Simulation summary

Al2AsP (P-4m2) by HSE (remark: doubtful: it includes the strain energy of another functional's geometry) → energy of mixing ΔE_mix (reference states: AlP and AlAs, both in space group F-43m) 7.384 meV atom⁻¹